First-principles data

At the r2SCAN level, V3Te4 [C2/m] shows an imaginary part of the dielectric constant due to interband transitions at 3 eV of 11 and an imaginary part of the dielectric constant due to interband transitions at 5 eV of 8.9.

At the r²SCAN shifted to the HSE06 gap level, Li2Si2O5 [Ccc2] shows a refractive index n (λ → ∞) of 1.53, a high-frequency dielectric constant ε∞ of 2.35, a refractive index n (λ = 589 nm) of 1.54, a long-wavelength Δn of 0.001, a birefringence (λ = 589 nm) of 0.001 and an Abbe number Vd of 82. Measurements on it find a refractive index of 1.547 (low-temperature form, at 589 nm, least principal value).

At the r2SCAN level, NiPd [Pmma] shows a number of electrons in occupied 3d states per Ni atom of 8.7, an occupied Ni 3d band center relative to the Fermi level of -1.89 eV, a number of electrons in occupied 4d states per Pd atom of 9.3 and an occupied Pd 4d band center relative to the Fermi level of -3.24 eV.

At the r2SCAN level, TlAlGeO4 [P31c] shows a number of electrons in occupied 6s states per Tl atom of 1.9, a VBM-referenced center of mass of the occupied Tl 6s partial DOS of -2.35 eV, a number of electrons in occupied 6p states per Tl atom of 0.4, a VBM-referenced center of mass of the occupied Tl 6p partial DOS of -2.13 eV, a number of electrons in occupied 3p states per Al atom of 0.7 and a VBM-referenced center of mass of the occupied Al 3p partial DOS of -3.65 eV.